Computed values

When NiTi2O5 [C2/c] is calculated with r2SCAN+U, the cell volume per atom is 10.5 Å3/atom. When MgPd15Sb4 [P4/mmm] is calculated with r2SCAN meta-GGA, the real part of the dielectric function at 633 nm is -4.6 and the ε″(633 nm) is 34. We ran r2SCAN+U on Na2CrSiO4(CO3) [P2_1/m] and found that its ⟨q_Bader⟩(Na) is 0.90 e, its ⟨q_Bader⟩(Cr) is 2.12 e, its ⟨q_Bader⟩(Si) is 3.31 e, its ⟨q_Bader⟩(C) is 2.38 e and its ⟨q_Bader⟩(O) is -1.37 e. We ran r2SCAN+rVV10 on AgTi2Te4 [P-1] and found that its Ag 4d contribution to N(EF) in states per eV per Ag atom is 0.038, its Ti 3d contribution to N(EF) in states per eV per Ti atom is 0.32, its Te 5s contribution to N(EF) in states per eV per Te atom is 0.003 and its Te 5p contribution to N(EF) in states per eV per Te atom is 0.12. When Ta4V3 [P6/mmm] is calculated with r2SCAN meta-GGA, the formation energy from the elements is -0.04 eV/atom. We ran r2SCAN+U on NaCu3F7 [C2/c] and found that its Cu 3d electron count per atom (filled states) is 9.1, its mean energy of the filled copper 3d states measured from the valence band edge is -2.78 eV, its F 2p electron count per atom (filled states) is 5.7 and its mean energy of the filled fluorine 2p states measured from the valence band edge is -2.96 eV. When PbYbF6 [C2/m] is calculated with r2SCAN meta-GGA, the magnitude of the Yb spin magnetic moment with spin-orbit coupling is 0.88 Bohr magnetons and the total ms (with SOC) is 0.92 μB per formula unit. When AlB2-type ThNi2 is calculated with r2SCAN meta-GGA, the Th 6d electron count per atom (filled states) is 3.0, the normalized first moment of the occupied Th 6d projected density of states about EF is -2.75 eV, the Th 5f electron count per atom (filled states) is 0.5, the normalized first moment of the occupied Th 5f projected density of states about EF is -1.98 eV, the Ni 3d electron count per atom (filled states) is 8.8 and the normalized first moment of the occupied Ni 3d projected density of states about EF is -2.07 eV. We ran r2SCAN meta-GGA on Sr3Mg2Zn2 [Pbcm] and found that its ⟨q_Bader⟩(Sr) is 1.20 e, its ⟨q_Bader⟩(Mg) is 0.51 e and its ⟨q_Bader⟩(Zn) is -2.30 e. We ran r2SCAN+U on KInUCl6 [P-31c] and found that its site-resolved magnetic moment (U) is 1.89 Bohr magnetons. When Am2ON [R-3m] is calculated with r2SCAN meta-GGA, the unscreened Drude plasma energy is 2.32 eV, the minimum unscreened plasma energy over polarizations is 1.99 eV, the lowest volume plasmon energy Ep is 13.81 eV, the total solar absorptance of an opaque surface is 66 %, the visible light transmittance of a 10 nm film is 51 % and the hyperbolic window width is 0.00 eV. When PtRhF6 [P-1] is calculated with r2SCAN meta-GGA, the mean Bader basin volume V_Bader of Pt is 14.4 Å3, the mean Bader basin volume V_Bader of Rh is 11.8 Å3 and the mean Bader basin volume V_Bader of F is 12.2 Å3.